| crystal | symmetry | functional | cell length a [Å] | lattice constant b [Å] | cell length c [Å] |
|---|---|---|---|---|---|
| monoclinic Zn₆S₅Se | Cm | PBE | 20.18 | 3.883 | 6.727 |